DFT results

compound; symmetry; case; method; remark; ΔE_overall per atom removed [eV]
alpha-AlF₃ (01-12), 5-fold coordinated site; -; reaction Al* + 3 F* + 3 Hacnac(g) → Al vacancy + Al(acnac)3(g) + 3 HF(g) (acnac = 4-iminopent-2-en-2-olate) at a top Al atom (originally bonded to 5 F), 1.92 nm² cell; ωB97M-V//r2SCAN+rVV10; r2SCAN+rVV10 missed its lab check on which materials etch; 4.96
MgF₂(110); -; reaction Mg* + 2 F* + 2 Si(CH3)3(OCH3)(g) → Mg vacancy + Mg(OCH3)2(g) + 2 SiF(CH3)3(g) at a top Mg atom (originally bonded to 5 F), 1.58 nm² cell; rev-vdW-DF2//r2SCAN+rVV10; r2SCAN+rVV10 missed its lab check on which materials etch; 5.77
MnCl₂(s); R-3m; etch reaction MnCl2(s) + HBr(g) → MnClBr(g) + HCl(g); ωB97M-V//r2SCAN+rVV10; only r2SCAN+rVV10 has a lab check's verdict; 2.35
bulk ZrF4; C2/c; etch reaction ZrF4(s) + 2 CH3CN(g) → ZrF4(CH3CN)2(g); RPBE//r2SCAN+rVV10; only r2SCAN+rVV10 has a lab check's verdict; -0.25
SnF₄(001); -; reaction Sn* + 4 F* + THF(g) → Sn vacancy + SnF4(THF)(g) at a top Sn atom (originally bonded to 6 F), 1.65 nm² cell; HSE06-D3(BJ)//r2SCAN+rVV10; not checked against measurements; 3.04
fluorinated monoclinic HfO2(-111), with 18.3 F per nm²; -; "reaction Hf* + 4 F* + 4 SiCl4(g) → Hf vacancy + HfCl4(g) + 4 SiFCl3(g) at a top Hf atom (originally bonded to 6 F; already out on the surface, 6.3 Å from its lattice site), in a rebuilt form of the surface, 1.31 nm² cell"; RPBE//r2SCAN+rVV10; "r2SCAN+rVV10 missed its lab check on which materials etch; the surface has many rebuilt forms, and lower ones may exist; the surface is metastable, as it has a lower form"; -0.05
PdCl₂(s); Pnnm; etch reaction PdCl2(s) + CF3COOH(g) → PdCl(CF3COO)(g) + HCl(g); RPBE//r2SCAN+rVV10; only r2SCAN+rVV10 has a lab check's verdict; 1.73
HfF₄(s); C2/c; etch reaction HfF4(s) + 4 CH3SH(g) → Hf(SCH3)4(g) + 4 HF(g); ωB97M-V//r2SCAN+rVV10; only r2SCAN+rVV10 has a lab check's verdict; 6.48